Simulation summary

compound & system & theory & ground-state q$_{Bader}$(Hf) [e] & shift in the QTAIM atomic charge of Hf from its value in the defect-free crystal [e] \\
\hline
baddeleyite-type hafnium oxide & pair made of C replacing O and a Cu interstitial defect (C$_{O}$–Cu$_{i}$), charge -1, on the O site with 4 Hf at 2.14 to 2.25 Å, atom: Hf with 6 O at 2.10 to 2.38 Å, 1 C at 2.16 Å and 1 Cu at 2.57 Å, 2.2 Å from the defect & r2SCAN meta-GGA & 2.49 & -0.17 \\